DFT results

At the N12-SX level, a 2D sheet of CoSb2O3Br2 shows an ionization energy of 6.75 eV. At the r2SCAN level, In2GaB7N10 (space group P1, no. 1) shows a volume of 7.9 Å³/atom. According to rMS-RPBEl, the (11-20) surface of AuInBi (space group P63mc) (9.0 Å film) (remark: doubtful) has a work function of 3.77 eV. At the HSE06 level, the (110) surface of Rh3Ni (space group Pmmm) (8.6 Å film) (remark: doubtful: it includes the strain energy of another functional's geometry) shows a surface energy of 2.15 J/m2.